1. α-cristobalite SiO2(101) with 4.9 Q3 silanols (single Si-OH) per nm², reaction O-H* + O-BCl2* → (O)2BCl* + HCl (later ligand exchange; following O-H* + BCl3 → O-BCl2* + HCl; the grafted B is bonded to one O of the surface), 1.63 nm² cell: ωB97M-V//r2SCAN+rVV10 (remark: r2SCAN+rVV10 missed its lab check on barriers) E_act 0.88 eV, barrier for the back reaction of the adsorbed products 0.77 eV
2. stepped Si(001)-2x1:Cl surface, SB steps, rebonded edge structure, reaction SiH2(g) + Cl* → SiH2Cl* (insertion in a surface bond) at a surface Si atom that is rebonded to a step, 4.73 nm² cell: r2SCAN+rVV10 (remark: not checked against measurements; a higher saddle may lie on the way) barrier height referenced to the adsorbed state 1.26 eV